At the PBE0-D3(BJ) level, gaseous Pd(MeCp)2 (remark: a ground state's spin is unsure) shows a molecular dipole of 0.73 D, a HOMO energy level of -4.43 eV, a calculated HOMO–LUMO gap of 2.74 eV, a zero-point vibrational correction of 578.8 kJ/mol, a standard entropy S° at 298 K of 497 J/(mol K) and a harmonic wavenumber of the strongest infrared band of 767 cm⁻¹.
According to PBE0-D3(BJ)//ωB97X-D3(BJ), the gas-phase ion-pair formation e⁻ + HCS → CH⁺ + S⁻ + e⁻ (remark: not checked against measurements) has a thermochemical threshold at 0 K of 15.09 eV.
According to PBEsol + a wind-force scattering model, the impurity-diffusion jump of one vanadium atom into a neighboring rhodium vacancy in Rh (space group Fm-3m, #225) (hop length 2.69 Å, hop vector (0, 0.5, 0.5) in units of the lattice vectors a, b, c) (remark: the same calculation in r2SCAN missed its lab check; not relaxed in its magnetic state; its sign is often wrong in transition metals) has an electron-wind parameter K = ρZ_wind for I ∥ jump vector, counted negative when the wind drives the atom along the electron flow of 120 μΩ-cm.
At the HSE06 level, interstitial H in a stack of amorphous HfO2 between TaN(001) electrodes with 4.8 more O per nm² (3.2 Å inside the electrode from interface 1, 8.0×10¹³ per cm²) (remark: one site in one model; includes a wider rearrangement of the stack; only its sign was checked against measurements) shows a shift in electron barrier height (positive if the EWF increases) of 0.04 eV.
At the PBEsol on rescaled r²SCAN geometries level, a freestanding 0.99-nm-thick (0001)-oriented thin film of tungsten carbide WC (space group P-6m2, #187) (7 atomic planes, both outermost planes W, [11-20] transport at 300 K) (remark: not checked against measurements) shows a ballistic Landauer conductance per unit width at μ − E$_F$ = -0.2 eV of 7.27 G₀/nm, a ballistic Landauer conductance per unit width at μ − E$_F$ = -0.1 eV of 7.04 G₀/nm, a ballistic Landauer conductance per unit width at μ − E$_F$ = +0.1 eV of 6.15 G₀/nm and a ballistic Landauer conductance per unit width at μ − E$_F$ = +0.2 eV of 5.86 G₀/nm.
At the HISS level, fluorine incorporated in place of oxygen in a low-density amorphous InGaZnO$_4$ network (mass density 5.53 g/cm³) (E$_F$ at CBM, vs. ½F$_2$ and ½O$_2$, original O-site coordination: 1 Ga (1.85 Å) + 2 Zn (1.87, 1.97 Å)) (remark: a learned potential made the glass; not checked against measurements; one site in one model) shows a charged-state formation energy (q = +1) of -1.06 eV.
At the transition-state theory on PBEsol level, a single Cu adatom on one layer of pseudomorphic Co on Cu(100) (remark: not checked against measurements; the added element's arrangement is assumed; the prefactor is assumed, and may be tenfold off) shows a site-exchange rate per path with a top-layer atom, 25 °C of 3e+06 s⁻¹, a site-exchange rate per path with a top-layer atom, 100 °C of 5e+07 s⁻¹, a site-exchange rate per path with a top-layer atom, 250 °C of 1.2e+09 s⁻¹ and a site-exchange rate per path with a top-layer atom, 400 °C of 7.2e+09 s⁻¹.
According to HSE06-D3(BJ)//r²SCAN+rVV10, the etch step (*Si)2(*SiCl)SiCl + CF2(g) → (*Si)2SiCl-CF2-*SiCl (CF2 inserting into the Si-Si dimer bond) on (2×1)-reconstructed Si(100) surface with each dimer atom capped by a single Cl (1.18 nm² supercell) (remark: not checked against measurements) has an energy change on adsorption of the intact reactant (negative if bound) of -0.10 eV and an E(product) − E(separated reactants) of -2.11 eV.
At the r2SCAN level, an N dangling bond (backed by three Ga) near the interface of Al2O3 on GaN(0001) (1.0 Å into the GaN from interface 2, the N face, (000-1), of GaN against Al2O3, total charge 0, reaction: N• + H2 → N-H + H) (remark: one path at one site in one model; not checked against measurements) shows an apparent activation energy relative to the separated neutral dangling bond and gas-phase H$_2$ of 0.48 eV, a formation energy of the final state from the neutral dangling bond and gas-phase H$_2$ of -0.01 eV and a reaction energy from isolated reactants to isolated products of -0.08 eV.
According to r²SCAN on HSE06 geometries, interstitial O in HfZrO4 (space group Pc) (polar orthorhombic phase, Hf and Zr in alternate (001) planes, charge -1, spin 1/2, about C1 symmetry, nucleus: O with 1 O at 2.00 Å, 2 Hf at 2.07 to 2.44 Å and 2 Zr at 2.11 to 2.87 Å, part of the defect and with the most spin) (remark: this charge is never the stable one; in a test radical the isotropic part was over 25% off the all-electron value) has an a$_{iso}$(¹⁷O) of -88.8 MHz and an A$_{dip}$(¹⁷O) (A∥ = A$_{iso}$ + 2A_dip) of -85.2 MHz.
According to r²SCAN ΔSCF on HSE06 geometries, an O atom (bonded to 3 Si at 1.82 to 1.86 Å; 4.2 Å from the defect's centre; 1.0 Å into the amorphous SiO2 from the interface at the Si face (0001) of 4H-SiC) at an O vacancy (charge +2; 3.0 Å into the amorphous SiO2 from the interface at the Si face (0001) of 4H-SiC) in a stack of nitrided SiO$_2$ on the (0001) and (000-1) faces of 4H-SiC (remark: atoms' shifts narrowly missed their lab check; one small model of the interface; not converged with the cell's size) has a ΔBE(O 1s) vs. the interior mean of defect-free amorphous SiO$_2$ of 1.99 eV.
According to PBEsol on rescaled r²SCAN geometries, a freestanding 1.05-nm-thick (110)-oriented thin film of intermetallic RhAl (space group Pm-3m, #221) (5-atomic-layer slab, ordered Cl adsorption on the top side at a coverage of 8 × 10¹⁴ atoms/cm², conduction along [001] at 300 K) (remark: not checked against measurements; the adsorbed atoms are so close that they probably repel and overlap) has a ballistic conductance normalised to width of 8.00 G₀/nm, a ballistic electrical conductance divided by cross-section area of 0.590 ×10¹⁵ S/m², a conductance per unit cross section relative to bulk in the ballistic limit of 1.22, a σ/σ$_{bulk}$ (same constant τ) of 0.941 and a G$_{bal}$/G$_{bal}$,clean along the same crystal direction of 0.876.
At the rev-vdW-DF2 on r²SCAN+rVV10 geometries level, one Pb atom on defect-free freestanding single-layer InSe (remark: not checked against measurements) shows a through-sheet diffusion barrier from where the atom lands of 1.83 eV.
At the HSE06 level, a vacancy–H defect pair (V$_{N}$–H$_{i}$) in sinoite (Si$_2$N$_2$O) (charge -1, spin 1/2, about C1 symmetry, nucleus: Si with 1 O at 1.65 Å, 2 N at 1.75 to 1.77 Å and 1 Si at 2.52 Å, 3.11 Å from the atom with the most spin) (remark: this charge is never the stable one; the isotropic part lacks core polarization) shows a ²⁹Si isotropic hyperfine coupling constant of -377 MHz and an axial component b of the ²⁹Si hyperfine tensor (A∥ = a + 2b) of -18.4 MHz.
According to DD-PBE0 on r²SCAN geometries, an interstitial Cu atom in OSG (SiCOH) with two methyl groups per three Si atoms (charge state q = +1, electron chemical potential at midgap, average over the cells' most stable sites) (remark: not checked against measurements; the glass is a bond-switching model) has a solution energy relative to an isolated Cu atom of -1.79 eV.
According to r²SCAN ΔSCF on r²SCAN+rVV10 geometries, an O atom (in CO2; bonded to C) of reacted CO2 (turned into C2H3O2 (with CH3 from the slab, on Si)) on CH$_3$-terminated α-cristobalite SiO$_2$(101) (4.9 Si-CH$_3$/nm²) (at a coverage of 0.61/nm²) (remark: not checked against measurements; other products may be lower) has a chemical shift ΔE$_b$ of the oxygen 1s binding energy relative to oxygen bonded to carbon in CO$_2$ vapour of -4.41 eV, an O 1s BE shift, initial-state part (reference: O bonded to C in gas-phase CO$_2$) of -2.56 eV and a final-state relaxation contribution to the O 1s chemical shift from oxygen bonded to carbon in the free CO$_2$ molecule of -1.85 eV.